With hybrid DFT (HSE06), we obtain for the Ba(Sr) defect in SrCaAu2Sn2 in P-3m1, no. 164 (1 in 6) a substitution energy of -0.09 eV. Calculations on Se substituting for Br in TiOBr in Pmmn (1 in 8) with r²SCAN+D3(BJ) (remark: doubtful: the cells may differ in a second way, such as a distortion that only some of them made, so their differences needn't come from the stated change) yield a substitution energy of 0.72 eV.